DFT results

When WMo3 (P2/m) is calculated with r2SCAN, the cell parameter a is 2.734 angstrom, the length of lattice vector b is 4.459 angstrom and the lattice parameter c is 5.233 angstrom.

We ran r2SCAN on a Sb-for-Si substitution (Sb_Si) (site 1 of 4) in HfW₂TiSi₄ (Pm) (1 of 16 replaced) and found that its cell parameter a is 4.896 angstrom, its length of lattice vector b is 4.074 angstrom, its lattice parameter c is 6.156 angstrom, its doped-site bond distance d_avg, averaged over the 10 nearest neighbours is 2.767 angstrom and its volumetric strain based on volume per atom is 2.232 %.

When Sr4Ga3Ge (Pmm2) is calculated with r2SCAN, the cell parameter a is 4.354 angstrom, the length of lattice vector b is 4.755 angstrom and the lattice parameter c is 11.82 angstrom.

When a Si-for-Al substitution (Si_Al) (next to 6 Ag and 4 Al) in YAg₇Al₅ (C2) (1 of 10 replaced) is calculated with r2SCAN, the cell parameter a is 10.64 angstrom, the length of lattice vector b is 9.145 angstrom, the lattice parameter c is 5.363 angstrom, the doped-site bond distance d_avg, averaged over the 10 nearest neighbours is 2.819 angstrom and the volumetric strain based on volume per atom is -0.379 %.